Computed values

* magnesium cyanamide (space group R3̄m), nitrogen-site germanium, 1 out of 32: vdW-DF2 total spin moment ms of the cell 1 μB, largest atomic spin magnetic moment 0.287 μB
* Ti4GaC2Se (space group P-6m2), (11-20) surface, 4.7 Å film: r2SCAN DOS near EF (about ±0.2 eV) 0.674 states/eV per atom